DFT results

[r²SCAN] PdCuTe₂Se₂ in P2, (4,4) superlattice: V/N = 23.3 A^3/atom
[GGA-PBEsol] Rh-Pt-Al compound Rh₂PtAl₄ in R3̄m: average DOS within approximately ±0.4 eV of the Fermi level = 0.280 states/eV per atom, modulus of rigidity (Hill average) = 86.13 GPa, VRH Young's modulus = 221.7 GPa, c11 = 304.7 GPa, c12 = 116.0 GPa, c13 = 112.7 GPa